indium monoxide (InO) (space group P4$_1$2$_1$2) | r2SCAN | hole mass (harmonic mean over directions) 4.938 m_e | shear modulus (Hill average) 18.43 GPa | Young's modulus (Hill average) 50.41 GPa | elastic constant C11 65.28 GPa | elastic constant C12 54.33 GPa
C$_{30}$H$_{12}$O$_4$ (space group P-1), pressurized to 6 GPa | r2SCAN+D3(BJ) | hole mass (harmonic mean over directions) 1.017 m_e
Ba$_4$AgAuO$_6$ (space group Cmcm), pressurized to 10 GPa | r2SCAN | hole mass (harmonic mean over directions) 0.695 m_e
PNO (space group Cc) | AM05 | hole mass (harmonic mean over directions) 1.394 m_e | shear modulus (Hill average) 51.26 GPa | Young's modulus (Hill average) 116.7 GPa | Poisson's ratio (Hill average) 0.138 | longitudinal speed of sound in a polycrystal 6.698 km/s
magnesium scandium selenide (MgSc$_2$Se$_4$) (space group I-4) | r2SCAN | hole mass (harmonic mean over directions) 3.320 m_e | shear modulus (Hill average) 9.63 GPa | Young's modulus (Hill average) 25.60 GPa | elastic constant C11 30.79 GPa | elastic constant C12 21.38 GPa
Pb3CdSeTe3 (space group Cm), +2% biaxial strain in the (001) plane | PBEsol (remark: doubtful) | hole mass (harmonic mean over directions) 0.207 m_e
silane (SiH$_4$) (space group I-43m), (111) biaxial strain, ε = -2.4% | LDA | hole mass (harmonic mean over directions) 0.854 m_e | energy relative to the unstrained cell 1.483 meV/atom | mean in-plane stress, positive in tension -0.718 GPa
red lead (Pb$_3$O$_4$) (space group Pbam), uniaxial strain ∥ [100]: +1% | r2SCAN | hole mass (harmonic mean over directions) 0.584 m_e | energy relative to the unstrained cell 0.257 meV/atom | uniaxial stress, positive in tension 0.467 GPa